| Crystal | Space group | Case | Functional | E_vac − E_VBM [eV] |
|---|---|---|---|---|
| ZnCr2O4 | Fd-3m | (110) slab, terminated by half a plane of O over half a plane of Cr, half a plane of O and ZnCrO2, from the bulk band edges | hybrid DFT (HSE06) | 7.0 |
| GaAl7O12 | R-3 | (01-12) slab, terminated by half a plane of O over 4 O and 4 Al, from the bulk band edges | hybrid DFT (HSE06) | 9.5 |